DFT results

Formula  Space group  System  Theory  Remark  Electron affinity χ [eV]
(010)-oriented BeCs₂O₂ surface  C2/m, #12  d_slab = 11.7 Å  DFT (PBEsol)  -  1.05
YbAl2Si2  P-3m1  (11-20) surface, 8.3 Å film  DFT (r2SCAN)  4f levels left out  3.61
PbO₂  -  slab model of the (110) surface, thickness of about 9 Å, with substitution of the outermost O by Se  vdW-DF2  -  6.13
BeAg2SnS4  I-42m  (100) surface, 10.5 Å film  HISS  -  4.32
(101)-oriented AlBaGeF surface  P4/nmm, #129  d_slab = 3.9 Å  DFT (r2SCAN)  -  2.37
(110)-oriented Rb₂Te₅ surface  C2/m, #12  d_slab = 20.2 Å  rMS-RPBEl  -  2.58
BeGeN₂  -  slab model of the (110) surface, slab thickness of about 7 Å, indexed in the ordered cell, Be atoms nearest the surface replaced with Cd  mTASK  -  2.29
(100)-oriented AlVO₃ surface  P2₁/m, #11  d_slab = 9.8 Å  HISS  not the ground state  3.43
(112̄0)-oriented Cu₂CaSrAs₂ surface  P3̄m1, #164  d_slab = 6.3 Å  DFT (PBEsol)  -  3.75
NbGaF6  -  (001) film, about 13 Å thick (on the ordered crystal's own axes), with Cl for the outermost F  WC  -  4.33
MoSSe  R3m, #160  2D form, 4-layer-thick film  HISS  doubtful  3.63
HgAs2  P-3m1  (11-20) surface, 9.2 Å film  vdW-DF3-opt2  -  4.27
SrMg2I6  -  Br substituting for I (next to 2 Mg and 1 Sr) in a sheet, 1 in 18  DFT (r2SCAN)  -  2.68
(010)-oriented NaO surface  Immm, #71  d_slab = 14.5 Å  DFT (r2SCAN)  -  1.99
(001)-oriented InCuSrS₃ surface  P2₁/m, #11  d_slab = 8.1 Å  PBEsol+U  -  4.44
(100)-oriented VLuO₃ perovskite surface  -  d_slab = 8.3 Å  HSEsol  doubtful: this k-mesh is coarse for a metal  2.43
NbSe2I2  C2/m  sheet, 1 layer  HSE06+D3  -  3.76
(110)-oriented BaSiF₆ surface  Fm3̄m, #225  d_slab = 9.0 Å  r2SCAN-L  -  1.93
(010)-oriented ordered Mg₀.₅Zn₀.₅Se surface  Pmc2₁, #26  d_slab = 7.1 Å  hybrid DFT (HSE06)  -  3.23
NaAlP2Se6  C2  sheet, 1 layer  HSE12  -  3.43
TiZrHf₂Se₈  P2/m, #10  2D form, 2-layer-thick film  DFT-LDA  -  5.56
(100)-oriented TaSnO₃ surface  C2, #5  d_slab = 10.3 Å  hybrid DFT (HSE06)  -  4.63
(001)-oriented Nb₂FeO₆ surface  C2/m, #12  d_slab = 11.9 Å  DFT (r2SCAN)  -  2.84
In3GaSe4  Cm  sheet, 1 layer  rVV10  doubtful  4.72
CdI₂  P3̄m1, #164  2D form, 4-layer-thick film  r2SCAN+D3(BJ)  -  3.88
ordered Sb₂Se₀.₅Te₂.₅  -  V_Te× center (site 2 of 3) in a sheet, 20-atom host supercell  r2SCAN+rVV10  doubtful  4.40
AgBO2  C2/c  (001) surface, 7.6 Å film  DFT (r2SCAN)  -  4.13
(001)-oriented MoGe₂O₆ surface  C2/c, #15  d_slab = 5.3 Å  hybrid DFT (HSE06)  doubtful: this k-mesh is coarse for a metal  4.20
(112̄0)-oriented AlGa₂BAs₄ surface  R3m, #160  d_slab = 3.9 Å  r2SCAN+D4  -  3.74
(100)-oriented CdPb₃S₄ surface  Imm2, #44  d_slab = 4.1 Å  DFT (PBEsol)  -  2.91
(100)-oriented ordered InP₀.₅Sb₀.₅ surface  C2, #5  d_slab = 17.5 Å  DFT-LDA  -  4.42
(110)-oriented half-Heusler CoNbGe surface  -  d_slab = 10.0 Å  DFT (PBEsol)  -  4.26